Calculated properties

Q: What does PBE give for InGa₃As₂SbP (Pm) (superlattice with a 2 + 2 repeat) (remark: doubtful: it includes the strain energy of another functional's geometry)?
A: The formation enthalpy is -0.23 eV atom⁻¹.

Task: estimate the PBEsol result for YbTlSSe (R3m) (remark: doubtful).
Answer: formation enthalpy -1.21 eV atom⁻¹

Task: estimate the PBEsol result for In₃Ga₃P₂As₂Sb₂ (Pmn2₁) (superlattice with a 2 + 2 repeat).
Answer: calculated electronic band gap 0.00 eV

Task: estimate the PET-OMAD-S+D3(BJ) (machine-learned potential) result for Cd₃ZnTeSSe₂ (Pm) (superlattice with a 1 + 1 repeat).
Answer: V/N 26.2 Å^3/atom